DFT results

dissociative electron attachment to gas-phase MoF5 yielding F⁻ and MoF4 / ωB97M-V//ωB97X-D3(BJ) (remark: not checked against measurements) / 0 K thermochemical threshold energy: 0.62 eV
interstitial H in amorphous In-Ga oxide (In:Ga = 1:2), mean over 4 sites with 2 Ga around the site / HSE06 (remark: a learned potential made the glass; probably too shallow; leaves out levels buried in the valence band) / EKS − E_CBM for the occupied H level, q = -1: -2.37 eV
amorphous Ga-Zn mixed oxide with a molar Ga-to-Zn ratio of 1:2, O atom (bonded to 1 Ga and 2 Zn; 2.89 Å from the defect) at an O vacancy (charge +2; the missing O was bonded to 1 Ga and 2 Zn; nearest metals Zn at 2.5 Å, Zn at 2.5 Å, Ga at 2.9 Å, Ga at 3.1 Å and Ga at 3.4 Å) / LAK on r2SCAN geometries (remark: such values missed their lab check; a learned potential made the glass; includes a lasting rearrangement of the glass; the sign means little, as η is near 1) / C_Q (e²qQ/h) of ¹⁷O: -2.93 MHz
cyclo[CH(O)CHCH2CH2CHCH] adsorbed on Rh(211) / rev-vdW-DF2 / shortest O–Rh bond length between adsorbate and surface: 1.94 Å / shortest C–Rh bond length between adsorbate and surface: 2.13 Å / internal O-C bond length of the adsorbate: 1.41 Å / r_max(C–C), adsorbate-internal bonds: 1.53 Å
a-InGaZnO4 (low density, 5.53 g/cc), O atom (bonded to 3 In and 1 Zn; 3.44 Å from the defect) at an O vacancy holding one H (charge -1; as H on metal; the missing O was bonded to 1 Ga and 2 Zn; nearest metals Ga at 1.8 Å, Zn at 2.1 Å, Zn at 2.6 Å, In at 2.9 Å and Ga at 3.1 Å) / LAK on r2SCAN geometries (remark: such values missed their lab check; a learned potential made the glass; the structure isn't a minimum in HSE06; it may ionize in a larger cell; metals trap two of the electrons, and in HSE06 such forms are almost never as stable as charge +1; includes a lasting rearrangement of the glass) / C_Q (e²qQ/h) of ¹⁷O: 1.75 MHz
amorphous oxide with a metal composition of In:Ga:Zn = 10:1:1, O atom (bonded to 4 In at 2.10 to 2.26 Å) (the lower in coupling of 2 such), defect-free, quenched sample 3 / r2SCAN with semicore states (remark: such values missed their lab check; a learned potential made the glass) / C_Q (e²qQ/h) of ¹⁷O: -1.81 MHz
fluorinated (010)-oriented beta-phase Ga2O3, fluorine areal density 11.6×10¹⁴ cm⁻², ligand transfer F* + Al(C2H5)3 → C2H5* + AlF(C2H5)2, which hands C2H5 to a top Ga atom (originally bonded to 3 F and 2 O), 1.37 nm² cell / r2SCAN+rVV10 (remark: a ligand has nearly transferred in the adsorbed state; the surface is metastable, as it has a lower form) / zero-point correction to the adsorption energy before reaction: 0.02 eV
Al5W (P6322, hexagonal), atomic site-swapping disorder, long-range order parameter 0.74, where 1 is ordered and 0 random / r2SCAN on PBEsol geometries / estimated relative weight of Al states in the Fermi-level PDOS: 28 % / estimated relative weight of W states in the Fermi-level PDOS: 72 %